Formula	Space group	Case	Method	Remark	Result
Ag2HgSiS3Te	Cm	-	HSE06	-	a-axis length 8.248 Å; unit cell dimension b 8.031 Å; cell length c 7.152 Å; mass per unit volume 5.636 g/cm^3; average nearest-neighbor distance ⟨dNN⟩ 2.344 Å; average distance between Si and its 3 nearest neighbours 2.131 Å
Ga3Se2S	P3m1, no. 156	selenium-site arsenic (As_Se) (site 4 of 4), 1-in-12 replacement	r²SCAN+D3(BJ)	-	a-axis length 3.720 Å; cell length c 23.34 Å; doped-site bond distance d_avg, averaged over the 3 nearest neighbours 2.377 Å; change in average atomic volume -0.827 %
Al2In	P-3m1, no. 164	-	r2SCAN	-	a-axis length 3.009 Å; cell length c 7.445 Å; mass per unit volume 4.800 g/cm^3; average nearest-neighbor distance ⟨dNN⟩ 2.883 Å; minimum interatomic distance 2.819 Å
Sn3AuSb	P1, no. 1	-	PBEsol	-	a-axis length 6.501 Å; unit cell dimension b 6.514 Å; cell length c 6.760 Å
Ag3SbSe3	R-3, no. 148	antimony-site bismuth (Bi_Sb), 1-in-4 replacement	HSE06	-	a-axis length 7.528 Å; cell length c 21.15 Å; doped-site bond distance d_avg, averaged over the 6 nearest neighbours 2.951 Å; change in average atomic volume 0.633 %
Al2SiSe	I-42d	-	r2SCAN	-	a-axis length 5.703 Å; cell length c 11.53 Å; mass per unit volume 2.853 g/cm^3; average nearest-neighbor distance ⟨dNN⟩ 2.447 Å; minimum interatomic distance 2.414 Å
C40 CrSi2	P6222	Cd substituting for Si, 4.17% Cd	r2SCAN	-	a-axis length 4.417 Å; cell length c 6.328 Å; doped-site bond distance d_avg, averaged over the 10 nearest neighbours 2.595 Å; change in average atomic volume 2.576 %
TiSrF5	C2/c, no. 15	-	r2SCAN	-	a-axis length 6.800 Å; unit cell dimension b 7.229 Å; cell length c 7.583 Å
Nb3HfCa4N8	R-3m, no. 166	-	r2SCAN	-	a-axis length 6.397 Å; cell length c 16.65 Å
Mo3TiS5Se3	Cm, no. 8	selenium-site arsenic (As_Se) (site 2 of 3), 1-in-6 replacement	r²SCAN+rVV10	-	a-axis length 25.28 Å; unit cell dimension b 3.263 Å; cell length c 5.691 Å; doped-site bond distance d_avg, averaged over the 3 nearest neighbours 2.546 Å; change in average atomic volume -0.616 %
MoAl5	P6322	Ti substituting for Mo, 1 in 6	r2SCAN	-	a-axis length 4.879 Å; cell length c 8.875 Å; doped-site bond distance d_avg, averaged over the 12 nearest neighbours 2.794 Å; change in average atomic volume 0.768 %
Ag2TeS2Se	Cmc21, no. 36	-	HSE06	-	a-axis length 11.50 Å; unit cell dimension b 8.711 Å; cell length c 6.597 Å; mass per unit volume 4.891 g/cm^3; average nearest-neighbor distance ⟨dNN⟩ 2.466 Å; minimum interatomic distance 2.375 Å
TaW2Mo5	I4/mmm	Zr substituting for W, 1 in 8	r2SCAN	-	a-axis length 6.360 Å; cell length c 6.360 Å; doped-site bond distance d_avg, averaged over the 8 nearest neighbours 2.801 Å; change in average atomic volume 0.916 %
Cd4ZnO5	R3m	-	r2SCAN	-	a-axis length 3.489 Å; cell length c 43.65 Å
Pd2MnO6	P-31m, no. 162	-	r²SCAN+rVV10	-	a-axis length 5.163 Å; cell length c 4.269 Å; mass per unit volume 6.129 g/cm^3; average nearest-neighbor distance ⟨dNN⟩ 1.935 Å; average interlayer distance d 4.269 Å
IrFeTi2	P4/mmm, no. 123	iron-site ruthenium (Ru_Fe), 1-in-8 replacement	PBEsol	-	a-axis length 2.990 Å; cell length c 6.126 Å; doped-site bond distance d_avg, averaged over the 8 nearest neighbours 2.589 Å; change in average atomic volume 0.780 %
In2Eu	Imma, no. 74	-	PBEsol	-	a-axis length 4.952 Å; unit cell dimension b 7.580 Å; cell length c 8.550 Å; mass per unit volume 7.898 g/cm^3; average nearest-neighbor distance ⟨dNN⟩ 3.041 Å; average distance between In and its 10 nearest neighbours 3.248 Å
Sc2InAl3N6	Pmm2	-	HSE06	-	a-axis length 3.018 Å; unit cell dimension b 4.364 Å; cell length c 9.124 Å
CuBS2	I-42d, no. 122	boron-site aluminum (Al_B), 1-in-10 replacement	r2SCAN	-	a-axis length 5.014 Å; cell length c 9.209 Å; doped-site bond distance d_avg, averaged over the 4 nearest neighbours 2.218 Å; change in average atomic volume 2.912 %
ZnSr4	I4/m, no. 87	-	r2SCAN	-	a-axis length 10.45 Å; cell length c 4.091 Å; mass per unit volume 3.094 g/cm^3; average nearest-neighbor distance ⟨dNN⟩ 3.409 Å; minimum interatomic distance 3.409 Å
Mo13Ti3	Amm2, no. 38	molybdenum-site vanadium (site 6 of 7), 1-in-26 replacement	r2SCAN	-	a-axis length 6.287 Å; unit cell dimension b 8.884 Å; cell length c 8.900 Å; doped-site bond distance d_avg, averaged over the 8 nearest neighbours 2.710 Å; change in average atomic volume -0.451 %
Hf4GeC2P	P-6m2, no. 187	carbon-site boron (B_C), 1-in-8 replacement	r2SCAN	-	a-axis length 3.378 Å; cell length c 12.66 Å; doped-site bond distance d_avg, averaged over the 6 nearest neighbours 2.343 Å; change in average atomic volume 0.805 %
Sn3TeSe8	-	selenium-site phosphorus (P_Se) (next to 3 Sn) in a sheet, 1-in-24 replacement	r2SCAN	-	a-axis length 7.705 Å; height difference Δz between the highest and lowest atoms 3.292 Å; doped-site bond distance d_avg, averaged over the 3 nearest neighbours 2.581 Å; change in the in-plane area per atom -0.681 %
NiLaSrO4	Cmcm, no. 63	lanthanum-site zirconium (Zr_La), 1-in-4 replacement	r2SCAN	-	a-axis length 5.348 Å; unit cell dimension b 12.42 Å; cell length c 5.424 Å; change in average atomic volume 0.158 %
Co4IrFe	Pmmm, no. 47	-	PBEsol	not the ground state	a-axis length 2.552 Å; unit cell dimension b 3.475 Å; cell length c 7.553 Å; mass per unit volume 11.99 g/cm^3; average nearest-neighbor distance ⟨dNN⟩ 2.461 Å; minimum interatomic distance 2.439 Å
GaPdMg	-	(10-10)-cut slab, thickness t ≈ 8 Å (ordered-cell indices)	PBEsol	-	a-axis length 3.063 Å; unit cell dimension b 7.367 Å; average nearest-neighbor distance ⟨dNN⟩ 2.602 Å; height difference Δz between the highest and lowest atoms 6.507 Å
LaAu3Ge	P1	Al substituting for Ge, 1 in 7	PBEsol	-	a-axis length 4.997 Å; unit cell dimension b 4.974 Å; cell length c 5.148 Å; doped-site bond distance d_avg, averaged over the 5 nearest neighbours 2.597 Å; change in average atomic volume -0.899 %
MgPt5Ga	P4/mmm	As substituting for Ga, 1 in 4	r2SCAN	-	a-axis length 3.923 Å; cell length c 7.223 Å; doped-site bond distance d_avg, averaged over the 8 nearest neighbours 2.538 Å; change in average atomic volume -0.134 %
SrCa5Ag6	P2/m	-	r2SCAN	-	a-axis length 5.284 Å; unit cell dimension b 7.385 Å; cell length c 8.346 Å
In2Al2AsSb3	C2	-	r2SCAN	-	a-axis length 8.801 Å; unit cell dimension b 12.47 Å; cell length c 6.238 Å
GaMnIrFe	F-43m, no. 216	-	PBEsol	-	a-axis length 5.908 Å; mass per unit volume 12.01 g/cm^3; average nearest-neighbor distance ⟨dNN⟩ 2.558 Å; average distance between Ga and its 8 nearest neighbours 2.558 Å
ZnFe3Sb8	P2/m, no. 10	antimony-site silicon (Si_Sb) (site 2 of 4), 1-in-16 replacement	PBEsol	-	a-axis length 5.748 Å; unit cell dimension b 3.251 Å; cell length c 12.98 Å; doped-site bond distance d_avg, averaged over the 3 nearest neighbours 2.375 Å; change in average atomic volume -2.002 %